Computed values

## AsSe2 (C2), sheet, 1 layer
HSE06+D3 results
average nearest-neighbor distance ⟨d_NN⟩: 2.362 Å
thickness t measured between outermost atomic centres: 2.998 Å
a: 4.296 Å
b: 14.94 Å

## Na3MoCl6 (P-31c), neutral Na vacancy (site 2 of 2), 40-atom cell, from the pure elements
DFT (PBEsol) results
energy of formation: 2.74 eV

## tetragonal lithium barium arsenide (Li₂BaAs₂) (I4/mmm), (100) surface plane, 13.5 Å thick layer
PBEsol+D3 results
E_vac − E_VBM: 2.87 eV

## K4InBr5 (I4/m), S substituting for Br (next to 2 In and 4 K), 1 in 20
HSE06 hybrid DFT results
theoretical widest DOS gap near the Fermi level E_F: 2.279 eV
theoretical highest occupied to lowest unoccupied eigenvalue gap: 0.783 eV
total spin magnetic moment of the cell: 1 μ_B
largest atomic spin magnetic moment: 0.242 μ_B

## cubic La-Ag-In-Ga compound LaAgInGa (F-43m)
MACE-MPA-0 (machine-learned potential) results
aggregate compressional wave velocity V_P: 3.126 km s⁻¹
v_t (polycrystal): 1.330 km s⁻¹
Debye temperature from elastic wave velocities: 156.5 K

## trigonal titanium tantalum aluminum carbide (Ti₃TaAl₂C₂) (P3m1)
SG4 results
near-Fermi-level density of states (DOS, window half-width ≈ 0.4 eV): 0.371 states/eV per atom

## CsCuAs (C2/m)
SevenNet-0 (machine-learned potential) results
average volume per atom: 32.3 Å³/atom

## Mn-Ni-Al compound MnNi₂Al₃, film, in (110) orientation,, thickness ≈ 8 Å
TM results
magnetic moment: 0.47 μ_B/atom

## orthorhombic La-Ru-Cu-Au compound La₄RuCu₂Au (Pmm2)
SG4 results
average volume per atom: 24.3 Å³/atom

## orthorhombic scandium tin germanide (ScSn₂Ge) (Cmcm)
r2SCAN meta-GGA results
average volume per atom: 23.4 Å³/atom

## tetragonal lanthanum zinc silicide (LaZnSi) (I-4m2)
r2SCAN meta-GGA results
average volume per atom: 22.4 Å³/atom

## BaPtAuBiSb (P21/m), (010) surface, 7.2 Å film
DFT (PBEsol) results
theoretical energy gap: 0.00 eV

## rhombohedral tantalum chromium oxide (Ta₂Cr₂O₁₁) (R-3m), atomically thin sheet, number of layers: 1
r2SCAN+rVV10 results
cleaving energy: 0.38 J m-2

## monoclinic chromium phosphide (CrP₄) (C2/c), (001) surface plane, 5.3 Å thick layer
HSE06 hybrid DFT results
theoretical energy gap: 0.00 eV

## ScInTe2 (R3m)
r2SCAN meta-GGA results
theoretical energy gap: 0.00 eV

## tetragonal VOF (001) (P4₁2₁2), 6.1 Å thick layer
DFT-LDA results
magnetic moment: 0.67 μ_B/atom

## tetragonal Mg-Sc-Co compound MgSc₂Co (P4/mmm), Zr dopant on a Sc site, 1-in-16 replacement
r2SCAN meta-GGA results
energy of substitution: 0.31 eV

## hexagonal nickel carbide (Ni₃C) (P6₃22), (11-20) surface plane, 4.5 Å thick layer
r2SCAN meta-GGA results
average nearest-neighbor distance ⟨d_NN⟩: 1.815 Å
film thickness measured between the outermost atomic centers: 3.475 Å
minimum distance between any two atoms: 1.779 Å

## tetragonal cesium platinum hydride (Cs₂PtH₄) (P4₂/mnm), (100) surface plane, 6.1 Å thick layer
HSE06 hybrid DFT results
surface energy σ: 0.15 J m-2

## tetragonal cobalt nickel silicide (Co₄NiSi₁₀) (I4/mmm), Ir dopant on a Co site (site 2 of 2), x_Ir = 12.5%
DFT-LDA results
near-Fermi-level density of states (DOS, window half-width ≈ 0.4 eV): 0.282 states/eV per atom

## tetragonal indium gallium sulfide (InGaS₂) (I4/mcm)
PET-OMat-S (machine-learned potential) results
average volume per atom: 24.2 Å³/atom

## Zr2Ta4C5Si (Pm), Nb substituting for Ta (6-fold site), 1 in 8
PBEsol+DMFT results
maximum PM-phase persistent d-shell moment: 0.000 μ_B
instantaneous d-shell moment (maximum over sites): 1.665 μ_B

## triclinic SrZrP₂O₈ (P-1), Se dopant on an O site (site 7 of 8), 1-in-32 replacement
SevenNet-0 (machine-learned potential) results
energy of substitution: 4.26 eV

## tetragonal silver copper indium selenide (Ag₂CuInSe₄) (I-42m)
r2SCAN+SOC results
remark: doubtful: it includes the strain energy of another functional's geometry
ΔH_f: -0.25 eV/atom

## Co2Zr3Si4 (C2/m), Hf substituting for Zr (13-fold site), 1 in 9
HSE06 hybrid DFT results
energy of substitution: 0.16 eV

## hexagonal Ag-Cu compound Ag₃Cu (11-20) (P-6m2), 5.6 Å thick layer
r2SCAN+D4 results
surface energy σ: 1.33 J m-2

## MgSnSi₂O₆, atomically thin sheet
revTPSS results
remark: doubtful
conduction band minimum below the vacuum level: 0.73 eV

## monoclinic lithium tantalum nitride (Li₂Ta₃N₅) (C2/m), (110) surface plane, 7.7 Å thick layer
DFT (PBEsol) results
E_vac − E_VBM: 3.19 eV

## rhombohedral Co-Ga-Al compound Co₃Ga₂Al₂ (0001) (R-3m), 19.2 Å thick layer
HSE06 hybrid DFT results
theoretical energy gap: 0.00 eV

## orthorhombic zirconium iridium phosphide (ZrIrP) (Pnma), (100) surface plane, 16.2 Å thick layer
HISS results
vacuum work function: 4.68 eV

## Ta2NbW3C6 (Cm), Hf substituting for W (site 2 of 3), 1 in 6
MS-PBEl results
near-Fermi-level density of states (DOS, window half-width ≈ 0.4 eV): 0.530 states/eV per atom

## orthorhombic zinc titanium oxide (ZnTiO₃) (Cmc2₁)
DFT-LDA results
directionally averaged hole effective mass (harmonic mean): 1.812 m_0